Q: What does PET-OMat-S (machine-learned potential) give for SnCu₂Pd₂ (C2/m, monoclinic)?
A: The min. optical phonon freq. at Γ (imag. as negative) is 94.40 cm⁻¹.

Q: What does DFT-PBEsol give for Zr2NbCo2 (Immm)?
A: The min. optical phonon freq. at Γ (imag. as negative) is 118.9 cm⁻¹.

Task: estimate the BEEF-vdW result for LaSeH (P-6m2, hexagonal).
Answer: min. optical phonon freq. at Γ (imag. as negative) 137.9 cm⁻¹, strong-absorption onset (α = 10 μm⁻¹) 2.778 eV, R(589 nm) 27.31 %, n(589 nm) 3.189, optical constant k at λ = 589 nm 0.000 and n(193 nm) 1.681

Task: estimate the MACE-MPA-0 (machine-learned potential) result for Ti₅Ge₃Se (P6₃/mcm, hexagonal).
Answer: min. optical phonon freq. at Γ (imag. as negative) 36.33 cm⁻¹

Task: estimate the BEEF-vdW result for Rb₃SbTe₄ (I-43m, cubic).
Answer: min. optical phonon freq. at Γ (imag. as negative) 30.09 cm⁻¹

Task: estimate the HISS result for HfAuSi2 (P4/nmm).
Answer: min. optical phonon freq. at Γ (imag. as negative) -42.18 cm⁻¹

Q: What does DFT-PBEsol give for MnTl₂FCl₃ (Immm, orthorhombic) (remark: not the ground state)?
A: The min. optical phonon freq. at Γ (imag. as negative) is 25.77 cm⁻¹.

Task: estimate the DFT-PBEsol result for TaScCa₂O₆ (P4/mmm, tetragonal).
Answer: min. optical phonon freq. at Γ (imag. as negative) -134.8 cm⁻¹, mean electronic dielectric constant ε∞ 4.892 and long-wavelength index of refraction (isotropic average) 2.212

Q: What does rVV10 give for C4H2N2O4 (P21/c) (at 6 GPa)?
A: The min. optical phonon freq. at Γ (imag. as negative) is 109.8 cm⁻¹.

Q: What does DFT (LDA) give for GaIn₂PAs₂ (I-4m2, tetragonal)?
A: The min. optical phonon freq. at Γ (imag. as negative) is 58.13 cm⁻¹.

Task: estimate the PET-OMat-S (machine-learned potential) result for Mg₄BeS₅ (R3m, rhombohedral).
Answer: min. optical phonon freq. at Γ (imag. as negative) 48.30 cm⁻¹

Task: estimate the PET-OMat-S (machine-learned potential) result for GeBi₂S₂Te₂ (Pmm2, orthorhombic).
Answer: min. optical phonon freq. at Γ (imag. as negative) -137.5 cm⁻¹

Q: What does SevenNet-l3i5 (machine-learned potential) give for InLa₄SbSe₂ (P2/m, monoclinic)?
A: The min. optical phonon freq. at Γ (imag. as negative) is 50.59 cm⁻¹.

Task: estimate the PET-OMat-S (machine-learned potential) result for Ir₈Mn (I4/mmm, tetragonal).
Answer: min. optical phonon freq. at Γ (imag. as negative) 100.9 cm⁻¹

Q: What does hybrid DFT (HSE06) give for Zn₂BaSi (Cmcm, orthorhombic)?
A: The min. optical phonon freq. at Γ (imag. as negative) is 45.61 cm⁻¹.

Task: estimate the PET-OMAD-S (machine-learned potential) result for Zn₃Sn₂Se₂Te₃ (Imm2, orthorhombic).
Answer: min. optical phonon freq. at Γ (imag. as negative) -82.04 cm⁻¹

Q: What does DFT-PBEsol give for AuIn3As2S2 (P-4m2)?
A: The min. optical phonon freq. at Γ (imag. as negative) is -25.53 cm⁻¹.

Q: What does DFT-PBEsol give for cubic cesium cadmium trichloride (Pm-3m, cubic)?
A: The min. optical phonon freq. at Γ (imag. as negative) is 48.86 cm⁻¹.

Q: What does DFT (r2SCAN) give for HgTa₃ (Pm-3n, cubic)?
A: The min. optical phonon freq. at Γ (imag. as negative) is 59.80 cm⁻¹.

Task: estimate the PET-OMat-S (machine-learned potential) result for Ni₂YGe (P6₃/mmc, hexagonal).
Answer: min. optical phonon freq. at Γ (imag. as negative) 85.75 cm⁻¹

Task: estimate the DFT-PBEsol result for Y2CoTiO6 (R-3).
Answer: min. optical phonon freq. at Γ (imag. as negative) -119.9 cm⁻¹

Task: estimate the rVV10 result for carbon dioxide-III (Cmce, orthorhombic) (at 2 GPa).
Answer: min. optical phonon freq. at Γ (imag. as negative) 74.19 cm⁻¹

Q: What does DFT-PBEsol give for HgGeS (Pmn21)?
A: The min. optical phonon freq. at Γ (imag. as negative) is 22.08 cm⁻¹.

Q: What does SevenNet-l3i5 (machine-learned potential) give for BaHSeBr (P63mc)?
A: The min. optical phonon freq. at Γ (imag. as negative) is 23.97 cm⁻¹.

Task: estimate the DFT-PBEsol result for SrMgAl4 (P6/mmm).
Answer: min. optical phonon freq. at Γ (imag. as negative) 106.3 cm⁻¹

Q: What does HSE06+D3 give for C₇H₄F₂Se (P2₁/m, monoclinic)?
A: The min. optical phonon freq. at Γ (imag. as negative) is 21.75 cm⁻¹.

Task: estimate the EAM (force field) result for Pt₃Co₄ (I4/mmm, tetragonal).
Answer: min. optical phonon freq. at Γ (imag. as negative) 57.47 cm⁻¹

Task: estimate the MACE-MPA-0 (machine-learned potential) result for Ni₄EuSb₂ (R-3m, rhombohedral).
Answer: min. optical phonon freq. at Γ (imag. as negative) 51.86 cm⁻¹

Q: What does PET-OMat-S (machine-learned potential) give for NiW₇ (Im-3m, cubic)?
A: The min. optical phonon freq. at Γ (imag. as negative) is 36.02 cm⁻¹.

Q: What does DFT (LDA) give for BaPb2Te2Se (Immm)?
A: The min. optical phonon freq. at Γ (imag. as negative) is 39.68 cm⁻¹.

Task: estimate the MACE-MPA-0 (machine-learned potential) result for Pb₂HgMgAs₄ (I-4, tetragonal).
Answer: min. optical phonon freq. at Γ (imag. as negative) 24.34 cm⁻¹

Task: estimate the MACE-MPA-0 (machine-learned potential) result for Ru₂W₂NbTa₃ (Pmm2, orthorhombic).
Answer: min. optical phonon freq. at Γ (imag. as negative) 109.1 cm⁻¹